{"compound": "α-cristobalite SiO2(101) with 4.9 F per nm², then modified (O replaced by 2 F: 0.6 per nm²)", "system": "recoil ejection of SiF2 from the surface, kick along the outward normal to the group SiF2 as a whole, which has 2 Si-O bonds to the surface and whose Si lies 1.00 Å below the highest atom, 1.63 nm² cell at 0 K", "method": "r2SCAN meta-GGA", "remark": "on a coarse k-mesh that may miss the band edges", "calculated slab E_g before the momentum kick [eV]": 7.10}